Computed values

With RPBE, we obtain for B2 MgSc in Pm-3m a density of states at the Fermi energy of 1.291 states/eV per atom and a Fermi velocity averaged over the Fermi surface of 3.179 10⁵ m/s.

With HSE06@PBE, we obtain for the (11-20) surface plane of MgPbSSe in R3m (slab thickness = 4.0 Å) an electron affinity (EA) of 2.63 eV.

Calculations on a neutral As-on-In antisite (As_In) (site 1 of 4) in As5GaIn4 in Cm (cell size N_atoms = 30) with r2SCAN+rVV10 (remark: doubtful) yield a net μ_spin per cell of 0.220 μ_B and a max. atomic spin moment ms of 0.031 μ_B.

Calculations on a neutral Al monovacancy (V_Al) (4-fold site) in θ-aluminum(III) oxide in C2/m (supercell size: 30 atoms, chemical potential limit: Al-rich) with PET-OMat-S (machine-learned potential) yield a defect formation energy of 11.94 eV.